ωB97M-V//ωB97X-D3(BJ) gives gaseous SbMe2Ph (name: dimethyl(phenyl)antimony) a contribution of antimony 5p atomic orbitals to the molecular orbital that loses an electron on vertical ionization of 59 %, a contribution of carbon 2p atomic orbitals to the molecular orbital that loses an electron on vertical ionization of 17 %, a contribution of antimony 5s atomic orbitals to the molecular orbital that loses an electron on vertical ionization of 15 %, a contribution of hydrogen 1s atomic orbitals to the molecular orbital that loses an electron on vertical ionization of 5 % and an rms radius of the orbital vacated by ionization without geometry relaxation of 1.9 Å.